DFT results

With MACE-MPA-0 (machine-learned potential), we obtain for GaPbO3 (space group P-31m) (using the AlPbO3 cell parameters) (remark: without LO-TO splitting) a highest optical phonon frequency at Γ of 563 cm^-1.

With PET-OMat-S (machine-learned potential), we obtain for SnPb3STeSe2 (space group Pmm2) (+2% uniaxial strain along [100], other dimensions held) (remark: without LO-TO splitting) a highest optical phonon frequency at Γ of 179 cm^-1.